Computed values

crystal, case, functional, remark, result
amorphous SiO2 with 4.1×10¹⁴ OH/cm², "MoO2Cl2 adsorbed on a full inhibitor layer of butyltrihydroxysilane (bound by Si(nBu)(OH)3 + H* → SiC4H11O2* + H2O; 2.8 per nm²), less one molecule per cell,, 1.45 nm² cell", transition-state theory on ωB97M-V//r2SCAN+rVV10, not checked against measurements; one patch of a glass that a learned potential made; the slab has a lower form; with estimated vibrations, Arrhenius activation energy of molecular desorption (400 °C) 1.07 eV; log10 of the rate constant of molecular desorption in s⁻¹ (250 °C) 8.2; log10 of the rate constant of molecular desorption in s⁻¹ (400 °C) 10.5; log10 of the rate constant of molecular desorption in s⁻¹ (550 °C) 11.9
a-Si3N4 with 4.3 NH2/nm² and 4.3 NH/nm², "Mo(CO)6 adsorbed on a full inhibitor layer of acetic acid (bound by AcOH + NH2* → C2H3O2* + NH3; 4.3 per nm²), 1.16 nm² cell", transition-state theory on ωB97M-V//r2SCAN+rVV10, not checked against measurements; one patch of a glass that a learned potential made; the slab has a lower form; with estimated vibrations, Arrhenius activation energy of molecular desorption (250 °C) 0.56 eV; log10 of the rate constant of molecular desorption in s⁻¹ (150 °C) 9.7; log10 of the rate constant of molecular desorption in s⁻¹ (250 °C) 11.0; log10 of the rate constant of molecular desorption in s⁻¹ (350 °C) 11.8
pristine W(110), "isopropoxodimethylaluminium adsorbed on a full inhibitor layer of (dimethylamino)trimethylsilane (bound by SiMe3(NMe2) → SiC5H14N* + ½ H2; 2.0 per nm²), less one molecule per cell,, 1.48 nm² cell", transition-state theory on optB88-vdW//r2SCAN+rVV10, not checked against measurements; with estimated vibrations, Arrhenius activation energy of molecular desorption (250 °C) 2.66 eV; log10 of the rate constant of molecular desorption in s⁻¹ (150 °C) -11.8; log10 of the rate constant of molecular desorption in s⁻¹ (250 °C) -5.8; log10 of the rate constant of molecular desorption in s⁻¹ (350 °C) -1.7